[LDA] TiIrRhPt (space group #47): computed band gap E_g = 0.00 eV
[HSE] ordered CdS0.25Se0.25Te0.5 (space group #111): computed band gap E_g = 1.33 eV
[AM05] Sc2AgCu (space group Cmcm): computed band gap E_g = 0.00 eV
[HISS] Cd3HgZn2Te6 (space group Cm): computed band gap E_g = 1.67 eV